Computed values

When ordered CdTe0.5Se0.5 (space group I-42d, No. 122) is calculated with r²SCAN, the density is 5.60 g/cm³ and the energy above competing phases is 8 meV/atom.
We ran r2SCAN+rVV10 on ReAu2Cl6 (space group C2/m, No. 12) and found that its density is 5.98 g/cm³, its energy above competing phases is 47 meV/atom and its cohesive energy is 3.21 eV/atom.
When NaAgO2 (space group C2/m) is calculated with r²SCAN, the density is 5.23 g/cm³, the energy above competing phases is 23 meV/atom and the cohesive energy is 3.20 eV/atom.
When TlBO3 (space group R-3c, No. 167) is calculated with r²SCAN, the density is 7.58 g/cm³, the energy above competing phases is -39 meV/atom and the cohesive energy is 5.06 eV/atom.
We ran r²SCAN on FeCoKO4 (space group I-4, No. 82) and found that its density is 3.00 g/cm³, its energy above competing phases is 54 meV/atom and its cohesive energy is 4.59 eV/atom.
We ran r²SCAN on Ra2SrMoO6 (space group R-3) and found that its density is 7.44 g/cm³ and its cohesive energy is 5.56 eV/atom.
When Li2FeC (space group P6/mmm) (no spin) is calculated with r²SCAN, the density is 3.12 g/cm³, the cohesive energy is 3.34 eV/atom and the states at Fermi level is 1.17 per eV per atom.
We ran r2SCAN+U on RbNiF4 (space group P4/mmm) and found that its density is 4.17 g/cm³.
We ran r2SCAN+rVV10 on Os2KP2 (space group I4/mmm, No. 139) and found that its density is 8.08 g/cm³, its energy above competing phases is 7 meV/atom, its cohesive energy is 5.46 eV/atom and its states at Fermi level is 0.40 per eV per atom.
When BeP2 (space group I4_1/amd, No. 141) is calculated with GGA-PBE, the density is 2.49 g/cm³, the cohesive energy is 3.86 eV/atom and the states at Fermi level is 0.02 per eV per atom. As measured, BeP2 (phase not stated) has a density of 2.49 g/cm³.
We ran r²SCAN on TiB (space group Pnma, No. 62) and found that its density is 4.60 g/cm³, its energy above competing phases is -24 meV/atom, its cohesive energy is 6.33 eV/atom and its states at Fermi level is 0.45 per eV per atom. Experimentally, TiB (Pnma) has a density of 4.5 g/cm³ and a cohesive energy of 279 kcal/mol, or 6.05 eV per atom (298 K).
We ran r2SCAN+U on MoPrO3 (space group Pnma, No. 62) and found that its density is 7.11 g/cm³ and its energy above competing phases is -67 meV/atom.